First-principles data

tetragonal ordered Ba0.5Ca0.5Be2N2 (P4/mcc, tetragonal) / r2SCAN+rVV10 / formation enthalpy -1.2 eV per atom